DFT results

According to BEEF-vdW, Ti2Pt (I4/mmm) has a compression modulus of 157 GPa. According to SevenNet-l3i5+D3(BJ) (machine-learned potential), RbAgTiF6 (P312) has a compression modulus of 22 GPa. According to DFT-PBEsol, MoNi2Cu (P4/mmm) has a compression modulus of 223 GPa. At the DFT-PBEsol level, AgInGeTe4 (I-4) shows a compression modulus of 26 GPa.